Calculated properties

formula	space group	case	theory	result	measured
La2AuGe3Si3	Amm2	at 1 GPa	DFT (PBEsol)	lattice constant a 4.149 Å; lattice constant b 4.036 Å; lattice constant c 22.33 Å; density 6.900 g/cm³; mean distance to the nearest neighbour 2.571 Å; shortest distance from Si to its first shell of neighbours 2.388 Å	-
AlO$_3$Y	R$\bar{3}$c	-	DFT (PBEsol)	lattice constant a 5.257 Å; lattice constant c 12.60 Å; density 5.417 g/cm³; mean distance to the nearest neighbour 1.956 Å; shortest distance from Y to its first shell of neighbours 2.230 Å; longest distance from Y to its first shell of neighbours 2.230 Å	AlO3Y (perovskite, Pnma): density = 5.37 g/cm³ (single crystal)